First-principles data

ωB97M-V//r²SCAN+rVV10 predicts that SiH3(NMe2) adsorbed on fluorinated bixbyite Y2O3(111), with 9.3 F per nm² (0.52 intact molecules per nm²) (remark: not checked against measurements; one of several forms of this termination) has an adsorption energy E_ads (negative = exothermic) of -1.16 eV. RPBE//rev-vdW-DF2 predicts that Al(N(CH3)2)3 adsorbed on Al-terminated RuAl(100) precovered with 1.9 tmm per nm² (1.61 nm² cell, tmm: trimethylenemethane) (remark: the same calculation in rev-vdW-DF2 missed its lab check on clean surfaces) has an E_ads (negative if bound) of 0.25 eV and a change in adsorption energy relative to the clean surface (positive = weaker binding) of 1.40 eV. HSE06-D3//r²SCAN+rVV10 gives SiHMe3 adsorbed on bare wurtzite ZnO(10-10) (coverage 0.75 per nm², intact) (remark: not checked against measurements; at best metastable, as a reacted form is lower in r2SCAN+rVV10) an adsorption energy E_ads (negative = exothermic) of -0.98 eV. rev-vdW-DF2 predicts that CH3CH2I adsorbed on Rh(111) precovered with 1.9 (MeCp) per nm² (1.57 nm² cell) (remark: this method missed its lab check on clean surfaces) has an E_ads (negative if bound) of -1.15 eV.